DFT results

CdZnPbSe<sub>4</sub> (I-4) by GGA-PBEsol (remark: doubtful: the gap is so narrow that the bands may be inverted) => hole eff. mass (directional harmonic avg.) 0.132 m₀
MgFeSn (P4/nmm), spin spiral with a rotation angle of 90° by WC => calculated electronic band gap 0.0 eV
TaRuPd<sub>4</sub> (F-43m), with the lattice vectors of TaRuNi<sub>4</sub> by r²SCAN => electronic DOS in a window of about ±0.2 eV centered on the Fermi energy 0.753 states/eV per atom, G<sub>VRH</sub> 227.6 GPa, VRH Young's modulus 614.2 GPa, C11 946.7 GPa, C12 544.7 GPa, C44 247.3 GPa
MnS (P4<sub>2</sub>/mnm) by PET-OMat-S (machine-learned potential) (remark: not the ground state) => bulk elastic modulus 50 GPa; vs experiment: MnS (Fm-3m): bulk modulus 72 GPa
SnGePb10 (P3m1) by GGA-PBEsol => lowest zone-center optical phonon frequency (negative if imaginary) 10.69 cm-1
Ba2YFe3O8 (P4/mmm), -2.25% biaxial strain in the (100) plane by vdW-DF-cx => magnetic moment per atom 0.8 Bohr magnetons per atom
Sc<sub>2</sub>Fe<sub>17</sub> (R-3m), with the lattice vectors of Y<sub>2</sub>Fe<sub>17</sub> by GGA-PBEsol => electronic DOS in a window of about ±0.4 eV centered on the Fermi energy 1.182 states/eV per atom, DOS spin polarization near E<sub>F</sub> 1.17 %, max. atomic spin moment m<sub>s</sub> 2.543 Bohr magnetons
Hf<sub>2</sub>RuPdAs<sub>2</sub> (I-42d) by evGW0@PBEsol => calculated direct gap E<sub>g</sub>,dir 0.476 eV